DFT results

Calculations on an extra Na atom in amorphous Ti35Al15N50 (relaxed from the largest voids, mean over sites) with r2SCAN (remark: this method missed its lab check; a learned potential made the glass; the glass settled further at some sites; single hops understate the barrier to diffusion) yield a lowest single-hop migration barrier of 2.07 eV and an E_sol at the TS of the minimum-barrier hop (vs. bulk Na) of 2.50 eV. Calculations on interstitially incorporated Ge in amorphous W₃₆Si₁₄N₅₀ (starting positions at the largest voids, after relaxation, mean over sites) with PBEsol on r²SCAN geometries (remark: the same calculation in r2SCAN missed its lab check; a learned potential made the glass; the glass settled further at some sites; single hops understate the barrier to diffusion) yield a lowest single-hop migration barrier of 1.08 eV and an E_sol at the TS of the minimum-barrier hop (vs. bulk Ge) of 1.39 eV. With r2SCAN, we obtain for interstitially incorporated P in amorphous Ni₆₀Nb₄₀ (starting positions at the largest voids, after relaxation, mean over sites) (remark: this method missed its lab check; a learned potential made the glass; single hops understate the barrier to diffusion) a lowest single-hop migration barrier of 1.10 eV. With RPBE on r²SCAN geometries, we obtain for interstitially incorporated Sn in amorphous TiB₂ (starting positions at the largest voids, after relaxation, mean over sites) (remark: the same calculation in r2SCAN missed its lab check; a learned potential made the glass; the glass settled further at some sites; single hops understate the barrier to diffusion) a lowest single-hop migration barrier of 2.98 eV. With RPBE on r²SCAN geometries, we obtain for interstitially incorporated Ge in amorphous NbN (starting positions at the largest voids, after relaxation, mean over sites) (remark: the same calculation in r2SCAN missed its lab check; a learned potential made the glass; the glass settled further at some sites; single hops understate the barrier to diffusion) a lowest single-hop migration barrier of 1.81 eV and an E_sol at the TS of the minimum-barrier hop (vs. bulk Ge) of 3.14 eV.